Calculated properties

compound, system, method, result
the third transition state in the aqueous cleavage of the Ta-O bond of TaO(OH)2-OTaO(OH)2 (a cluster model of Ta2O5) by oxalic acid, "3 further explicit waters, etchant at 1 mol/L, a path on which the metal first binds the new group; at this point: 2 H transfers", B3LYP-D4/C-PCM, Ta–O distance to the leaving group 2.006 Å; modulus of the imaginary frequency ω_i 688 cm-1
fourth transition state in the aqueous cleavage of the Ta-O bond of TaO(OH)2-OTaO(OH)2 (a cluster model of Ta2O5) by HO2⁻ (keeping its O-O bond), "3 further explicit waters, etchant at 1 mol/L, a path on which the metal first binds the new group; at this point: 2 H transfers", B3LYP-D4/C-PCM, Ta–O distance to the leaving group 2.107 Å; modulus of the imaginary frequency ω_i 675 cm-1
pre-reactive complex for the protonolysis reaction Ta(CH3O)2(OH)3 + H2O → Ta(CH3O)(OH)4 + CH3OH in the gas phase, multiplicity: singlet, ωB97X-D3(BJ), Ta–O distance (bond broken in the reaction) 1.90 Å; Mayer bond order for the tantalum–oxygen bond that undergoes cleavage in the reaction 1.12; H–O distance (bond broken in the reaction) 0.97 Å; Mayer bond order for the hydrogen–oxygen bond that undergoes cleavage in the reaction 0.95; Ta–O separation for the bond created by the reaction 2.41 Å; Mayer bond order (MBO) of the Ta–O bond created during the reaction 0.32
gas-phase protolysis TaH3Cp2 + HCOOH → TaH2(HCOO)Cp2 + H2, -, ωB97X-D3(BJ), "length of the newly formed Ta–O bond in the first product 2.16 Å; Mayer bond order (MBO) of the newly formed Ta–O bond in the first product 0.72; Hirshfeld charge of Ta in the first product 0.40 e; H–H bond distance (new bond, second product) 0.76 Å; Mayer bond order of the new H-H bond in the second product 1.00"